We ran HISS on O vacancy in the vicinity of the a-InGaZnO4/a-SiO2 interface (3.1 Å into the amorphous InGaZnO4 from interface 2, total charge +1, reaction: H in the O vacancy → the vacancy + H on a nearby anion) (remark: one path at one site in one model; not checked against measurements) and found that its forward barrier is 1.20 eV.